compound	space group	case	method	remark	result
Ba4PBiO	I4mm, No. 107	-	DFT (PBEsol)	-	elastic constant C13 22.08 GPa; elastic constant C33 66.29 GPa; elastic constant C44 14.78 GPa; Poisson's ratio (Hill average) 0.296; longitudinal speed of sound in a polycrystal 3.274 km/s; transverse speed of sound in a polycrystal 1.761 km/s
ordered In0.6Al0.4As0.2Sb0.8	R3m, No. 160	external pressure of 2 GPa	PET-MAD-S 1.6+D3(BJ) (machine-learned potential)	-	lowest optical phonon at the zone centre (negative if imaginary) 23.17 cm⁻¹
GaAl4P4As	R3m	-	DFT (r2SCAN)	-	computed smallest direct gap 2.264 eV
K5AuO2Te	P4/mmm, No. 123	-	PBEsol+D3	-	energy of formation -1.05 eV per atom
Cr3MnSn2	P4mm, No. 99	-	MACE-MPA-0 (machine-learned potential)	-	energy of formation 0.23 eV per atom
InGa2As3	Imm2, No. 44	-	DFT (PBEsol)	-	energy of formation -0.26 eV per atom
CrRh2	P63/mmc	+2% biaxial strain in the (11-20) plane, other dimensions held	DFT (r2SCAN)	-	density of states within about 0.2 eV of the Fermi level 0.780 states/eV per atom; energy relative to the unstrained cell 19.43 meV/atom; mean in-plane stress, positive in tension 11.24 GPa
Tl2At3	I41/amd	-	PET-MAD-S 1.6 (machine-learned potential)	-	volume 43.1 Å³ per atom
LiLu2NbO6	R3	-	DFT (r2SCAN)	-	bulk modulus 79 GPa
HgP2	Pna2_1, No. 33	-	PET-OMat-S+D3(BJ) (machine-learned potential)	-	shear modulus (Hill average) 28.50 GPa; Young's modulus (Hill average) 74.13 GPa; Poisson's ratio (Hill average) 0.301; longitudinal speed of sound in a polycrystal 3.961 km/s; transverse speed of sound in a polycrystal 2.115 km/s; elastic Debye temperature 248.0 K
wurtzite Si0.5Ge0.5	-	+2.4% biaxial strain parallel to (0001)	PBEsol on HSE06 bands+SOC	doubtful	electron mobility at 300 K (mean over directions) 5633 cm²/(V s); electron mobility at 300 K (in the strained plane, on average) 8113 cm²/(V s); hole mobility at 300 K (mean over directions) 2513 cm²/(V s); hole mobility at 300 K (in the strained plane, on average) 3044 cm²/(V s); hole mobility at 300 K (normal to the strained plane) 1451 cm²/(V s)
LaNi2Si2	I4/mmm, No. 139	-	TM	-	density of states within about 0.2 eV of the Fermi level 0.769 states/eV per atom
TaNb2C2	R-3m	-	MACE-MPA-0 (machine-learned potential)	without LO-TO splitting	top optical phonon 618 cm⁻¹
ordered InAs0.75Sb0.25	R3m, No. 160	-0.5% biaxial strain parallel to (0001)	PET-OMAD-S (machine-learned potential)	-	lowest optical phonon at the zone centre (negative if imaginary) 29.87 cm⁻¹
SnTiSi2O7	C2	-	SevenNet-0 (machine-learned potential)	-	bulk modulus 128 GPa
SrCaAl2Si2O8F2	C2	-1.5% biaxial strain in the (010) plane	hybrid DFT (HSE06)	-	computed band gap 7.30 eV
Hf4RhIn	P4/mmm	-	DFT (PBEsol)	-	bulk modulus 127 GPa
LiIn5	P4/mmm, No. 123	-	hybrid DFT (HSE06)	doubtful: it relaxed to a cell whose proportions differ from the given one's by over 8%	volume 24.6 Å³ per atom
InSi	Cmcm	-	LAK	doubtful	mean Fermi velocity 10.72 10⁵ m/s
B1 SrO	-	[001]–[110] shear strain: +3.6%	DFT (r2SCAN)	-	energy relative to the unstrained cell 3.921 meV/atom; shear stress 1.998 GPa
Ti4AgAl3	Pmmm, No. 47	-	TPSS	-	density of states within about 0.2 eV of the Fermi level 0.990 states/eV per atom
Ba2TiPdO6	Fm-3m	-	DFT (PBEsol)	doubtful	mean electronic relative permittivity 10.27; mean lattice thermal conductivity at 300 K 6.055 W/(m K); mean lattice thermal conductivity at 300 K with a single isotope of each element 6.089 W/(m K); long-wavelength refractive index (mean over directions) 3.205
Lu2O2Se	P-3m1	-	DFT (PBEsol)	-	static permittivity 14.2
Sc4InGeC2	P-6m2, No. 187	-	r2SCAN-L	-	energy of formation -0.72 eV per atom